First-principles data

With HSE06 hybrid DFT, we obtain for Pt at the Ga position in wurtzite GaN [#186] (charge +1, spin 1, about Cs symmetry, nucleus: Ga with 4 N at 1.93 to 1.99 Å, 3.16 Å from the atom with the most spin, mean of 2 alike) (remark: the ground state is unsure; the isotropic part lacks core polarization) an A<sub>iso</sub>(⁶⁹Ga) of -10.8 MHz and a dipolar hyperfine coupling T(⁶⁹Ga) (A∥ = A<sub>iso</sub> + 2T) of 0.48 MHz.
With transition-state theory on PBEsol with r²SCAN+rVV10's prefactor, we obtain for an individual Cr atom on the (100) surface of Rh (remark: the same calculation in r2SCAN+rVV10 missed its lab check on barriers; functionals disagree on its spin; the prefactor is assumed, and may be tenfold off) a rate constant k<sub>ex</sub>(25 °C) per path for exchange with a surface atom of 0.43 s⁻¹, a rate constant k<sub>ex</sub>(100 °C) per path for exchange with a surface atom of 170 s⁻¹, a rate constant k<sub>ex</sub>(250 °C) per path for exchange with a surface atom of 160000 s⁻¹ and a rate constant k<sub>ex</sub>(400 °C) per path for exchange with a surface atom of 6.9e+06 s⁻¹.
With PBEsol on HSE06 geometries, we obtain for Ti at the Hf position paired with La at the Hf position in HfO<sub>4</sub>Zr [#7] (polar orthorhombic phase, Hf and Zr in alternate (001) planes, charge 0, spin 1/2, about C1 symmetry, nucleus: Hf with 7 O at 2.09 to 2.19 Å, 2.13 Å from the atom with the most spin) (remark: a lower, rearranged state exists) a spin density integrated over the atom's Voronoi cell of -0.006 electrons.
With rev-vdW-DF2, we obtain for an ordered monolayer of the alcohol C8H18O (R-OH → RO* + ½ H2, R = octyl) on bare Pt(111) (5 molecules per nm², 1 per cell) a gauche defect count of the molecular tails of 0 per cell, an average number of bonds to the surface of 1 per molecule and a length of the bond between the molecule's oxygen atom and the surface platinum atom of 2.02 Å.
With HSE06 (relaxed in HSE06), we obtain for F_O in low-density a-InGaZnO<sub>4</sub> (5.24 g/cm³) (mean value over the sites) (remark: a learned potential made the glass; not checked against measurements) a Fermi level, counted upwards from the conduction band minimum, at which the ion takes two electrons and parts into a neutral O vacancy and a distant ion (charge +1) of 0.38 eV.
With HSE06 on r²SCAN+rVV10 geometries, we obtain for planar-constrained hexagonal h-AlN doped with Zr on 6.25% of cation sites and charge-balanced by 2.08% cation vacancies (on a wurtzite-phase (0001) template at -1% epitaxial strain, single quasirandom Al<sub>44</sub>Zr<sub>3</sub>N<sub>48</sub> supercell) (remark: not checked against measurements) an anion-aligned VBM shift from the wurtzite film of 0.26 eV and a conduction band minimum relative to that of the wurtzite film, aligned at the anions of 0.14 eV.
With RPBE on r²SCAN geometries, we obtain for Cu migration by the vacancy mechanism in Ru2Al3 [I4/mmm] (on Ru's site, paired with a vacancy of Ru) (remark: not checked against measurements) an impurity–vacancy binding energy (positive if attractive) of 0.31 eV.
Calculations on vanadium (V, which isn't a vacancy) on Zr's site in monoclinic ZrO2 [P21/c] (charge 0, spin 1/2, about C1 symmetry, nucleus: O with 1 V at 1.87 Å and 2 Zr at 2.09 to 2.18 Å, 1.87 Å from the atom with the most spin) with PBEsol on HSE06 geometries yield a ¹⁷O Fermi contact term of 4.62 MHz, an A<sub>dip</sub>(¹⁷O) (A∥ = A<sub>iso</sub> + 2A_dip) of -6.23 MHz, a quadrupolar coupling constant χ of oxygen-17 of -1.96 MHz and a spin density integrated over the atom's Voronoi cell of 0.021 electrons.
Calculations on the reaction AsH3(g) → AsH2* + H* (dissociative adsorption; AsH2 goes to the Ge atom and H to the P atom) at the two atoms of one dimer (bare Ge and bare P) on clean Ge(001)-(2×1) (2.56 nm² slab cell) with rev-vdW-DF2//r²SCAN+rVV10 (remark: not checked against measurements; the adsorbed state is at another site) yield a ΔE<sub>ads</sub> before reaction (negative if bound) of -0.67 eV.
Calculations on a Ru atom (bonded to 7 C, and to O of the surface) of intact adsorbed Ru(EtCp)2 on pristine (001) facet of m-HfO<sub>2</sub> (coverage = 0.95/nm2) with HSE06 ΔSCF on r²SCAN+rVV10 geometries (remark: its lab check passed, but had no case like this; the surface is metastable, as it has a lower form; partly dissociated, with a bond stretched by over 18%; its calibration, in a metal, may not carry over; a bond of the surface opens; less sure for a transition metal in a compound) yield a Ru 3d5/2 BE (vs. E<sub>vac</sub> of the adsorbate-free surface, one-point calibration to experiment) of 286.06 eV.
Calculations on SiH<sub>2</sub>SiH<sub>2</sub>_ads → 2 SiH<sub>2</sub>_ads on HfSi(210) (Si termination, b < c < a) with r²SCAN+rVV10//rev-vdW-DF2 (remark: not checked against measurements) yield a reaction energy with each species adsorbed separately of 0.34 eV.
With RPBE on rescaled r²SCAN geometries, we obtain for the Ni_Ru-O_i pair in Ru [#194] (supercell of 96 sites, d<sub>pair</sub> = 1.75 Å, no host neighbors in common, CN(O–Ru) = 3) (remark: not checked against measurements) a binding energy of the complex (positive if association is favoured) of 0.620 eV.
Calculations on Ar at a vacancy trap on the Os sublattice of AlOs [#221] (Ar coordinated by 8 Al and 6 Os) with r2SCAN meta-GGA yield an Ar LVM energy (lowest of 3 modes, fixed host) of 21 meV, an energy quantum of the second-highest of the three localised argon vibrations with the host held fixed of 21 meV and an energy of the highest of the three local vibrational modes of Ar in a frozen host lattice of 21 meV.
With PBEsol on HSE06 geometries, we obtain for interstitial H paired with a vacant Ge site in α-quartz GeO<sub>2</sub> (charge 0, spin 1/2, about C1 symmetry, nucleus: O with 2 Ge at 1.74 to 1.75 Å, 2.9 Å from the atom with the most spin) a ¹⁷O Fermi contact term of -5.12 MHz, an A<sub>dip</sub>(¹⁷O) (A∥ = A<sub>iso</sub> + 2A_dip) of -3.14 MHz, a quadrupolar coupling constant χ of oxygen-17 of -7.29 MHz and a spin density integrated over the atom's Voronoi cell of 0.018 electrons.
Calculations on Y on Al's site next to interstitial N in wurtzite AlN [P63mc] (charge -1, Cs symmetry, local vibrational mode: the 2nd highest of 2, mainly a stretch of Al-N) with HSE06 at r²SCAN's lattice (remark: may lie within the host's longitudinal optical band) yield a harmonic frequency ω of 918 cm-1.
Calculations on an N atom (bonded to 6 Ti at 2.06 to 2.19 Å; 2.0 Å from the defect's centre; 4.2 Å into the electrode from the electrode's other outer plane) at interstitial H (3.2 Å into the electrode from the electrode's outer plane) in a stack of TiN(001)–amorphous SiO<sub>2</sub>–TiN(001) junction with O added at an areal density of 1.7 nm⁻² with r²SCAN ΔSCF (remark: atoms' shifts narrowly missed their lab check; one small model of the interface) yield a N 1s CEBE (zero at E<sub>F</sub>, scale calibrated to one measured line) of 397.02 eV and a N 1s BE shift vs. the mean BE inside the defect-free electrode of -0.21 eV.